Simulation summary

When tetragonal LaRh2PdB (P4/mmm) is calculated with DFT (r2SCAN), the product of resistivity and electron mean free path along the least favourable axis is 59.8 ×10⁻¹⁶ Ω m².